HSE06 with spin–orbit coupling predicts that electrons as charge carriers in W$_2$ScYN$_6$ in C2/c has a (PF/τ)_max (300 K) of 8.3 ×10¹⁰ W/(m K² s), a (PF/τ)_max (600 K) of 17 ×10¹⁰ W/(m K² s) and a (PF/τ)_max (900 K) of 23 ×10¹⁰ W/(m K² s).
r²SCAN predicts that Sc$_8$C$_3$N in R$\bar{3}$m has a phonon energy ħω below which 50% of the resistivity ρ(77 K) arises of 25 meV.